near-interfacial V_O in an amorphous HfO₂/Al₂O₃ bilayer, both layers amorphous, in the amorphous Al₂O₃, 0.1 Å away from interface 1 by TASK (remark: one site in one model; a metastable level in HSE06; the same calculation in HSE06 missed its lab check) → transition level above valence band of amorphous HfO2 (0/-1) 4.48 eV